Calculated properties

CHC(O)CF₂O(a) → CHC(O)CFO(a) + F(a) on the Cu(111) facet by harmonic transition-state theory on r2SCAN+rVV10//rev-vdW-DF2 (remark: the same calculation in rev-vdW-DF2 missed its lab check on barriers) -> log10 of the forward rate constant in s⁻¹ (200 °C) 11.0, log10 of the forward rate constant in s⁻¹ (300 °C) 11.3, log10 of the forward rate constant in s⁻¹ (400 °C) 11.5, log10 of the backward rate constant in s⁻¹ (300 °C, per site at unit coverages) 6.2
Al₂O₃-covered, indium-terminated InP(001), Al atom (bonded to 6 O at 1.84 to 2.00 Å; 2.1 Å into the amorphous Al2O3 from the interface) in a stack by r2SCAN ΔSCF on HSE06 geometries (remark: atoms' shifts narrowly missed their lab check; one small model of the interface; the frozen core made Al's shifts 12% off in test molecules) -> core-level Al 2p binding-energy shift (relative to the mean line inside the amorphous Al2O3) -0.01 eV
adsorption structure of HfCl₄ on bare, non-hydroxylated m-ZrO₂(001), adsorbed as the whole molecule, 0.93 per square nanometre by rev-vdW-DF2//r2SCAN+rVV10 (remark: not checked against measurements; partly dissociated, with a bond stretched by over 18%; the surface is metastable, as it has a lower form; a bond of the surface opens) -> adsorption energy (negative if bound) -3.61 eV
otherwise clean 2×1-reconstructed Si(001) under an in-plane strain of −3.0%, reaction SiH2* → SiH* + H* (decomposition of an adsorbed fragment; the group's H moves to a surface Si atom that is bonded to its site) bridging neighbouring atoms of two dimers in one row (Si and Si), A = 2.22 nm² per surface cell by HSE06-D3(BJ)//r2SCAN+rVV10 (remark: not checked against measurements) -> reaction energy (to the product, at the best site found) -0.42 eV
amorphous InGaZnO_x (In/Ga/Zn molar ratio 1/3/6), Ga atom (neighbours O at 1.81, 1.84 and 1.85 Å; H at 1.73 Å; nearest metal Zn at 2.95 Å; 1.73 Å from the defect) at an O vacancy holding two H (charge +2; as one H on metal and a hydroxyl; the missing O was bonded to 1 In, 1 Ga and 2 Zn; nearest metals Ga at 1.9 Å, Zn at 2.0 Å, Zn at 2.2 Å, In at 3.1 Å and Ga at 3.5 Å) by HSE06 ΔSCF on r2SCAN geometries (remark: not checked against measurements; a learned potential made the glass; without the cell's charged background, about 0.2 eV higher per unit of positive charge) -> core-level Ga 2p binding-energy shift (relative to its element's mean in the defect-free film) 0.44 eV
amorphous indium gallium oxide with an atomic In:Ga ratio of 3:1, O atom (bonded to 2 In and 1 Ga; 3.45 Å from the defect) at interstitial H (charge +1; as a hydroxyl; nearest metals Ga at 2.5 Å, In at 2.7 Å, Ga at 2.9 Å, Ga at 3.2 Å and In at 3.2 Å) by r2SCAN (remark: such values missed their lab check; a learned potential made the glass) -> quadrupole coupling C_Q of ¹⁷O 5.87 MHz, field-gradient asymmetry η 0.60
2-atom Mo nucleus on low-cristobalite SiO₂(101) covered with 4.9 NH₂ per nm², lowest-energy 3D or upright configuration by r2SCAN+rVV10 (remark: may include a change of the surface itself; the surface is metastable, as it has a lower form) -> shortest Mo-Mo distance within the cluster 2.00 Å, shortest distance to a surface N atom 2.45 Å, net Bader charge on the cluster 0.02 e, net Hirshfeld spin moment on the cluster 0.3 μB, adhesion energy against the free cluster frozen in this shape (positive if bound) 1.32 eV
4H-silicon carbide (space group #186), complex of interstitial fluorine and interstitial oxygen, 4H polytype, charge -1, on the C site with 4 Si at 1.88 to 1.90 Å, atom: Si with 1 O at 1.63 Å, 1 F at 1.86 Å and 3 C at 1.89 to 1.91 Å, 1.6 Å from the defect by r2SCAN ΔSCF (remark: such values missed their lab check; the frozen core may make Si's shifts 10 to 20% too large) -> core-level Si 2p binding-energy shift (relative to the same site in the perfect crystal) -0.01 eV, core-level Si 2p binding-energy shift (relative to the mean over Si's sites in the perfect crystal) 0.00 eV, initial-state part of the Si 2p shift (relative to the same site in the perfect crystal) -0.15 eV, final-state (screening) part of the Si 2p shift (relative to the same site in the perfect crystal) 0.14 eV
gas-phase ion-pair formation e⁻ + SnMe3(SiH3) → SnMe2(SiH3)⁺ + CH3⁻ + e⁻ by CCSD(T)//ωB97X-D3(BJ) (remark: not checked against measurements) -> thermochemical threshold energy at 0 K 9.33 eV
bare anatase TiO₂(101) slab, etch step Br2(g) → Br (on 1 O) + Br (on 1 Ti) (Br2 breaking its Br-Br bond), simulation cell of 1.16 nm² by HSE06-D3(BJ)//r2SCAN+rVV10 (remark: not checked against measurements; a lower path may exist) -> activation barrier (from the adsorbed state) 1.18 eV, transition-state energy (relative to the separated reactants) 0.57 eV, reverse barrier 0.38 eV, overall barrier (largest rise from any state to a later one) 1.18 eV
the gas-phase dissociation SnO2⁻ → SnO + O⁻ by ωB97M-V//ωB97X-D3(BJ) (remark: not checked against measurements) -> dissociation energy at 0 K 3.17 eV
octafluorocyclobutane adsorbed on bare TiN(100), coverage 0.86 per nm², intact by r2SCAN+rVV10 (remark: at best metastable, as a reacted form is lower in r2SCAN+rVV10) -> shortest bond from adsorbate F to surface Ti 2.67 Å, largest change in C-F bond length on adsorption 0.010 Å
gaseous PH2(OMe), name: methoxyphosphine by ωB97X-D3(BJ) -> zero-point energy 1.652 eV, lowest harmonic wavenumber 175 cm-1, highest harmonic wavenumber 3149 cm-1
a-InGaZnO₄ model prepared by cooling at 3 K/ps, In atom (with a share of the trapped electrons; neighbours O at 2.10, 2.10, 2.14, 2.29 and 2.32 Å; nearest metal Ga at 2.99 Å; 2.0 Å from the defect) at an O vacancy (charge 0; the missing O was bonded to 3 In and 1 Zn; nearest metals In at 1.4 Å, In at 2.0 Å, In at 2.7 Å, Zn at 2.7 Å and Ga at 3.1 Å) by r2SCAN (remark: such values missed their lab check, which had only other elements; a learned potential made the glass; it may ionize in a larger cell) -> quadrupole coupling C_Q of ¹¹⁵In 68 MHz, field-gradient asymmetry η 0.66
CaMgSi₂O₆ with an amorphous structure, reaction Si-O + H2O → Si-OH + H-O of one molecule with one Si-O bond, one representative site: d(Si–O) = 1.59 Å, attacked Si neighbors 4 O, leaving O neighbors 1 Si + 2 Ca, ∠Si–O–X = 129°, 130° from this bond by rev-vdW-DF2 on r2SCAN+rVV10 geometries (remark: barely checked against measurements; a learned potential made the glass; other bonds change too; probably about 0.2 eV too low, to judge by coupled cluster on molecules; the search is unsure in glasses with a metal; the highest of 2 saddles; the attacked bond doesn't fully break; a higher saddle may lie on the way) -> transition-state energy (relative to the free gas and the empty glass) 1.05 eV
wurtzite AlN alloyed with Ca and Ti at 8.33% and 8.33% of the cation sites, respectively, (0001) film, biaxial strain ε = -3%, one Al₄₀Ca₄Ti₄N₄₈ quasirandom cell, no domain walls by LDA (remark: the same calculation in r2SCAN+rVV10 missed its lab check) -> piezoelectric constant d33,f of a clamped film (along its normal) 3.27 pm/V
Si₀.₅Ge₀.₅(100)-2×1 with one H saturating the dangling bond of each dimer atom, etch step (*Si)2(*SiH)Ge(OH) + H2O(g) + H2O(g) → (*Si)(*SiH)Ge(OH)2 + *SiH + H2O(g) (H2O breaking the Ge-Si back bond, with a second H2O as the proton's relay), Ge site with initial bond lengths Ge-O 1.81 Å and Ge-Si 2.40, 2.41, 2.46 Å, breaking the 2.41 Å bond, 1.22 nm² cell by HSE06-D3(BJ)//r2SCAN+rVV10 (remark: not checked against measurements; one random arrangement of the alloy) -> co-adsorption energy of both molecules before reaction (negative if bound) -0.90 eV, reaction energy (from the separated reactants to the separated products) 0.45 eV, reaction energy (from the separated reactants to the adsorbed products, before desorption) -0.01 eV, desorption energy of the gaseous product 0.46 eV
an adlayer of C6H6 on Si-terminated hexagonal MoSi2(10-11), 1.07 nm² cell by rev-vdW-DF2 (remark: a forced packing, past saturation) -> work function (2.8 per nm²) 4.15 eV, mean Bader charge per adsorbate (2.8 per nm²) -1.00 e
SiGe (F-43m) with Al replacing 3.12% of the Si atoms (7.3×10²⁰ cm⁻³), long-range-ordered alloy, regularly spaced neutral dopants, constrained to the pristine r2SCAN cell, no SO coupling by LAK on r2SCAN geometries (remark: the same calculation in HSE06 missed its lab check) -> optical effective mass (undoped host with as many holes in rigid bands) 0.334 m_e, unscreened plasma energy (undoped host with as many holes in rigid bands) 1.74 eV
ZrF₄(100) in the β phase, reaction ZrBr4* → Zr vacancy + ZrBr4(g) at a top Zr atom (originally bonded to 6 F), surface area of 1.54 nm² per cell by HSE06-D3(BJ)//r2SCAN+rVV10 (remark: not checked against measurements; a state may be metastable) -> desorption energy of the etch product 1.82 eV
gas-phase dissociation InH3(py) → InH2(py) + H, py: pyridine by B2GP-PLYP-D3(BJ)//ωB97X-D3(BJ) (remark: not checked against measurements) -> bond dissociation energy at 0 K 3.07 eV
interstitial Ca in organosilicate glass (SiCOH) with CH₂ making up a quarter of the inter-silicon bridges, charge state +2, averaged over cells by PBEsol on r2SCAN geometries (remark: not checked against measurements; the glass is a bond-switching model) -> barrier to migrate 10 Å from its lowest site 1.49 eV
polar orthorhombic (Pca21) ZrO2 with V on 12.5% of the cation sites and N on 6.25% of the anion sites, stress-free, one quasi-random Zr28V4O60N4 cell, single domain, axis 1 the long one and 3 along the polarization as counted from fluorite by r2SCAN+rVV10 (remark: not checked against measurements; the polar phase is strongly distorted; a more distorted form of the stress-free polar phase is lower) -> elastic constant C11 276 GPa, elastic constant C22 366 GPa, elastic constant C33 361 GPa, elastic constant C23 136 GPa, elastic constant C13 90 GPa, elastic constant C12 120 GPa
orthorhombic MoCo₂B₄ (space group #71), structure optimized with r2SCAN, axes chosen so that c > b > a by r2SCAN -> ballistic conductance per area (across the (111) plane) 0.572 ×10¹⁵ S/m²
fluorite-type CoSi2 (space group Fm-3m), Mg on Co's site by RPBE (remark: not checked against measurements) -> relaxation volume 15.8 Å³, slope of the formation energy with tensile biaxial strain in the (001) plane -126 meV/%, slope of the formation energy with tensile strain under uniaxial stress along [100] -39 meV/%
gaseous ZrCl3(OPh) by PBE0-D3(BJ) -> dipole moment 2.82 D, HOMO energy -7.25 eV, calculated HOMO-LUMO gap 5.16 eV, zero-point energy 258.6 kJ/mol, standard entropy at 298 K 491 J/(mol K), harmonic wavenumber of the strongest infrared band 1307 cm-1
wurtzite zinc oxide, interstitial fluorine by DD-RSH-CAM (remark: a lower state may be missing; a further charge may be stable; this method missed its lab check) -> highest stable charge 1 e, lowest stable charge -1 e
slab model of the orthorhombic Pbcn HfO₂ (111) surface (free-standing, 5 cation layers), top and bottom surfaces each with 4 H₂O added per 48 Å², Miller indices of the 4.9 × 5.7 × 5.2 Å cell by LDA on r2SCAN+rVV10 geometries (remark: not checked against measurements; some molecules are loosely bound and turn easily; sensitive to the arrangement of H) -> magnitude of the difference between its faces' vacuum levels 0.45 eV
the gas-phase silylation Al(CH3)2Cl + SiHCl3 → Al(SiCl3)(CH3)2 + HCl by transition-state theory with Eckart tunneling on PBE0-D3(BJ)//ωB97X-D3(BJ) (remark: not checked against measurements) -> log10 of the rate constant in cm³ molecule⁻¹ s⁻¹ (100 °C, high-pressure limit) -33.4, log10 of the rate constant in cm³ molecule⁻¹ s⁻¹ (200 °C, high-pressure limit) -29.4, log10 of the rate constant in cm³ molecule⁻¹ s⁻¹ (300 °C, high-pressure limit) -26.8, log10 of the rate constant in cm³ molecule⁻¹ s⁻¹ (400 °C, high-pressure limit) -25.0
Cu₂Cd Laves phase (space group #194), r2SCAN-optimized geometry by r2SCAN -> product ρλ of resistivity and mean free path (constant mean free path, along a) 8.94 ×10⁻¹⁶ Ω m², product ρλ of resistivity and mean free path (constant mean free path, along c) 10.9 ×10⁻¹⁶ Ω m², product ρλ of resistivity and mean free path (constant mean free path, from the conductivity's mean over directions) 9.50 ×10⁻¹⁶ Ω m²
bare Ru(0001) slab, F atom (in F3W; bonded to W, and to Ru of the surface; one of 2 alike) of the adsorbed product of the step WF4* → WF3* + F* (earlier: WF6 dissociates at its bond to F, then the fragment gives F to the face), adsorbate coverage of 0.99 per nm² by r2SCAN ΔSCF on r2SCAN+rVV10 geometries (remark: not checked against measurements; the product may have lower forms) -> core-level F 1s binding-energy shift (relative to F bonded to W in gaseous WF6, after adding the adsorbate-free surface's work function) -4.24 eV, initial-state part of the F 1s shift (relative to F bonded to W in gaseous WF6, after adding the adsorbate-free surface's work function) -1.19 eV, final-state (screening) part of the F 1s shift (relative to F bonded to W in gaseous WF6, after adding the adsorbate-free surface's work function) -3.05 eV
reaction [Pd(H₂O)₄]²⁺ + C₃H₄N₂ ⇌ [Pd(C₃H₄N₂)(H₂O)₃]²⁺ + H₂O in aqueous solution, ligand, in any protonation state: pyrazole by PBE0-D3(BJ)/SMD//B3LYP-D4 with no outer waters (remark: the same calculation in ωB97M-V/SMD missed its lab check; the method's mean absolute error on like measurements is 8.8 log units) -> log10 of the binding constant at 25 °C 11.5